Computed values

formula  system  method  remark  s-projected atomic spin population (PAW sphere) [electrons]  atomic p spin population (PAW sphere) [electrons]
low-density non-crystalline InGaZnO4 (mass density 5.53 g/cm³)  O atom (neighbours In at 2.04 Å (which has 5 O), In at 2.10 Å (5 O), In at 2.15 Å (6 O); 3.01 Å from the defect) at an O vacancy holding one H (charge 0; as H on metal; the missing O was bonded to 1 In and 2 Zn; nearest metals Zn at 1.3 Å, Zn at 2.1 Å, In at 2.1 Å, Ga at 3.1 Å and Zn at 3.7 Å)  HSE06 on r2SCAN geometries  a learned potential made the glass; it may ionize in a larger cell; this form is never the stable one in HSE06  0.007  0.072